Computed values

Formula  Space group  Theory  Result
Mg5Au4Al4  I4/m, No. 87  r²SCAN  Fermi-level density of states g(E_F) in the presence of SOC 0.30 per eV per atom
La3Mg4Cu4  Immm, No. 71  r²SCAN  hyperbolic window width 0.00 eV; mean imaginary dielectric constant ε₂ due to interband transitions at wavelengths of 800 to 2500 nm 46